Si2 Ta1 Ti1 (P-6m2), strained +2.25% in shear between [11-20] and [0001] by PBEsol → density of states within about 0.2 eV of the Fermi level 0.420 states/eV per atom, mean Fermi velocity 6.538 10⁵ m/s, energy relative to the unstrained cell 2.987 meV/atom, shear stress 2.794 GPa
Ag2 Mo5 (Fmmm), -2.25% (001) biaxial strain by TPSS → density of states within about 0.2 eV of the Fermi level 0.699 states/eV per atom
Ag1 Hf2 (I4/mmm) by PBE → density of states within about 0.2 eV of the Fermi level 0.417 states/eV per atom, mean Fermi velocity 4.607 10⁵ m/s
ordered TiSe0.5S0.5 (Pmm2), +3.6% biaxial (010) strain at constant perpendicular cell length by r2SCAN (remark: doubtful) → density of states within about 0.2 eV of the Fermi level 0.173 states/eV per atom
ordered In1.5Al0.5NSb (Pmm2), -2.4% [010] uniaxial strain, lateral dimensions fixed by PW91 → density of states within about 0.2 eV of the Fermi level 0.353 states/eV per atom
costibite cobalt antimony sulfide (Pmn21), under an applied pressure of 5 GPa by r2SCAN+rVV10 (remark: doubtful) → density of states within about 0.2 eV of the Fermi level 0.084 states/eV per atom
C4 Nb1 Zr3 (R-3m), +2% biaxial (0001) strain at constant perpendicular cell length by WC → density of states within about 0.2 eV of the Fermi level 0.282 states/eV per atom
C1 Hf1 N2 Ti2 (P3m1), +2% biaxial (0001) strain at constant perpendicular cell length by WC → density of states within about 0.2 eV of the Fermi level 0.380 states/eV per atom
Fe5 W3 (Im-3m) by WC → density of states within about 0.2 eV of the Fermi level 1.070 states/eV per atom, spin polarisation near the Fermi level 32.39 %, largest spin moment on one atom 2.412 μB
C3 Ge3 Sn2 (P3m1) by rev-vdW-DF2 → density of states within about 0.2 eV of the Fermi level 0.316 states/eV per atom
Au1 Fe3 (Pm-3m) by AM05 → density of states within about 0.2 eV of the Fermi level 0.971 states/eV per atom, mean Fermi velocity 3.600 10⁵ m/s, spin polarisation near the Fermi level -67.51 %, largest spin moment on one atom 2.585 μB, shear modulus (Hill average) 71.71 GPa, Young's modulus (Hill average) 190.6 GPa
Ba2TiVS6 (P-3m1) by PBEsol (remark: doubtful) → density of states within about 0.2 eV of the Fermi level 0.334 states/eV per atom
Se4 Ta1 V1 (Cmmm), +0.75% uniaxial strain parallel to [001] by PBE → density of states within about 0.2 eV of the Fermi level 0.690 states/eV per atom, spin polarisation near the Fermi level 74.76 %, largest spin moment on one atom 1.618 μB, energy relative to the unstrained cell 0.198 meV/atom, uniaxial stress, positive in tension 0.455 GPa
tin triphosphide (R-3m) by PBE → density of states within about 0.2 eV of the Fermi level 0.235 states/eV per atom
CoNiSi4 (P4/mmm) by PBE → density of states within about 0.2 eV of the Fermi level 0.182 states/eV per atom
Mo7Rh3 (P3m1), on the lattice of Ru7Rh3 by PBE → density of states within about 0.2 eV of the Fermi level 1.044 states/eV per atom